Calculated properties

* RuSn2 (No. 140): r²SCAN mean Ru on-site force constant 127 N/m, mean Sn on-site force constant 113 N/m
* Eu(SCN)2 (No. 15): r²SCAN mean Eu on-site force constant 81 N/m, mean C on-site force constant 740 N/m, mean N on-site force constant 565 N/m, mean S on-site force constant 228 N/m
* PtSnSe (No. 198): r²SCAN mean Pt on-site force constant 208 N/m, mean Sn on-site force constant 171 N/m, mean Se on-site force constant 145 N/m
* HgAsP (No. 160): r2SCAN+rVV10 mean Hg on-site force constant 11 N/m, mean As on-site force constant 167 N/m, mean P on-site force constant 165 N/m
* PrBS3 (No. 33): r²SCAN mean Pr on-site force constant 112 N/m, mean B on-site force constant 296 N/m, mean S on-site force constant 165 N/m
* Ag6GeF12 (No. 148): r²SCAN mean Ag on-site force constant 97 N/m, mean Ge on-site force constant 538 N/m, mean F on-site force constant 93 N/m
* K2MnF6 (No. 225): r2SCAN+U mean K on-site force constant 33 N/m, mean Mn on-site force constant 691 N/m, mean F on-site force constant 142 N/m
* CaNiP2O7 (No. 2): r2SCAN+U mean Ca on-site force constant 122 N/m, mean Ni on-site force constant 159 N/m, mean P on-site force constant 1031 N/m, mean O on-site force constant 365 N/m
* Nb2Co2AlBi (No. 122): r²SCAN mean Nb on-site force constant 212 N/m, mean Co on-site force constant 194 N/m, mean Al on-site force constant 152 N/m, mean Bi on-site force constant 221 N/m
* Ca6MnN5 (P63/mcm): r²SCAN mean Ca on-site force constant 120 N/m, mean Mn on-site force constant 470 N/m, mean N on-site force constant 157 N/m
* Sc3In3HfSe8 (No. 166): r2SCAN+rVV10 mean Sc on-site force constant 112 N/m, mean In on-site force constant 23 N/m, mean Hf on-site force constant 147 N/m, mean Se on-site force constant 94 N/m
* Ag2CuPtO4 (No. 10): r²SCAN mean Ag on-site force constant 108 N/m, mean Cu on-site force constant 214 N/m, mean Pt on-site force constant 707 N/m, mean O on-site force constant 240 N/m
* BaLaCuTe3 (No. 11): r2SCAN+rVV10 mean Ba on-site force constant 59 N/m, mean La on-site force constant 102 N/m, mean Cu on-site force constant 35 N/m, mean Te on-site force constant 79 N/m
* Cu2MgF6 (No. 58): r²SCAN mean Cu on-site force constant 234 N/m, mean Mg on-site force constant 188 N/m, mean F on-site force constant 122 N/m
* TiP-type HfAs: r²SCAN mean Hf on-site force constant 158 N/m, mean As on-site force constant 192 N/m
* RbB3N2H12 (P21/c): r²SCAN mean Rb on-site force constant 27 N/m, mean B on-site force constant 517 N/m, mean N on-site force constant 806 N/m, mean H on-site force constant 186 N/m